formula & space group & system & theory & remark & result \\
\hline
FePdSb$_{4}$(001) surface & No. 14 & 9.6 Å slab & HSE06 hybrid DFT & doubtful: it includes the strain energy of another functional's geometry & E$_{surf}$ 0.5 J m-2 \\
HfCu$_{2}$Al & No. 194 & - & r2SCAN meta-GGA & - & computed bandgap 0.0 eV \\
La$_{5}$Ag$_{2}$Sn & No. 140 & - & r2SCAN meta-GGA & - & electronic density of states near the Fermi level (within about 0.4 eV) 1.194 states/eV per atom \\
V$_{3}$W(001) surface & No. 63 & 8.5 Å slab & r2SCAN meta-GGA & - & work function φ 4.9 eV \\
Al5P3As2 & - & (010) film, about 8 Å thick ({110} on the underlying cubic axes), with N for the outermost As & HISS & - & EA 3.6 eV \\
PtNiF$_{2}$(11$\bar{2}$0) surface & No. 166 & 4.2 Å slab & GGA-PBEsol & - & total magnetic moment per atom 0.5 Bohr magnetons per atom \\
La$_{4}$N$_{2}$O & No. 166 & - & GGA-PBEsol & - & elastic constant C$_{33}$ 92.10 GPa; elastic constant C$_{44}$ 6.94 GPa; Poisson's ratio (Voigt–Reuss–Hill average) 0.356 \\
FeCo2Ni2 & R3m & (11-20) surface, 3.7 Å film & GGA-PBEsol & - & work function φ 4.5 eV \\
SrAuSbSe$_{3}$ & No. 11 & point defect Y$_{Sr}$, 1/4 substitution & r2SCAN meta-GGA & - & unit cell dimension a 8.302 Å; cell parameter along the b axis 4.042 Å; lattice parameter c 9.607 Å; average nearest-neighbor distance at the 9-coordinate dopant site 3.092 Å; volumetric strain based on volume per atom -3.060 % \\
Ba$_{2}$GaSn$_{6}$ & No. 225 & point defect Al$_{Ga}$, 1/4 substitution & vdW-DF-cx & - & electronic density of states near the Fermi level (within about 0.4 eV) 0.544 states/eV per atom \\
Ta2Mo3 & I4/mmm & - & r2SCAN meta-GGA & - & electronic density of states near the Fermi level (within about 0.4 eV) 0.542 states/eV per atom \\
Hf$_{5}$Ti$_{2}$C$_{7}$ & No. 2 & - & r2SCAN+SOC & - & electronic density of states near the Fermi level (within about 0.4 eV) 0.130 states/eV per atom \\
Sr$_{8}$RhAu$_{2}$ & No. 12 & - & r2SCAN+SOC & - & heat of formation -0.4 eV per atom \\
MgGeNb$_{2}$O$_{8}$ & No. 8 & point defect Vac$_{O}$[0] (site 4 of 8), vs. pure elements, 36 atoms/cell & GGA-PBEsol & - & ΔE$_{f}$ 5.7 eV \\
MgHgSe2 & Pna21 & (100) surface, 7.4 Å film & r2SCAN+D3(BJ)-ATM+SOC & doubtful: it includes the strain energy of another functional's geometry & E$_{surf}$ 0.4 J m-2 \\
Si$_{7}$C$_{5}$ & No. 6 & point defect Vac$_{C}$[0] (site 1 of 5), supercell of 48 atoms & r2SCAN meta-GGA & - & electronic density of states near the Fermi level (within about 0.4 eV) 0.172 states/eV per atom \\